Computed values

BaSrPt2Ge6 (Amm2); TM (remark: doubtful: it includes the strain energy of another functional's geometry); E$_{form}$ -0.67 eV atom⁻¹
NiCu$_3$Se$_2$S$_2$ (No. 35); BEEF-vdW (remark: doubtful: it includes the strain energy of another functional's geometry); E$_{form}$ -0.14 eV atom⁻¹
In$_2$LiAgTe$_4$ (No. 39); PET-OMat-S+D3(BJ) (machine-learned potential); E$_{form}$ -0.37 eV atom⁻¹
Pt$_2$NbSSe$_5$ (No. 156); r²SCAN+D3(BJ); E$_{form}$ -0.63 eV atom⁻¹
TaZrK$_2$S$_6$ (No. 225); N12; E$_{form}$ -1.00 eV atom⁻¹
P$_2$Se$_3$ (No. 164); MACE-MPA-0+D3(BJ) (machine-learned potential); E$_{form}$ 0.05 eV atom⁻¹
Al$_5$NiRhRu$_3$ (No. 99); r2SCAN; E$_{form}$ -0.83 eV atom⁻¹
In$_2$AuAg$_3$MgCa (No. 160), R3m ordering, 50% unlike pairs; PBEsol; E$_{form}$ -0.31 eV atom⁻¹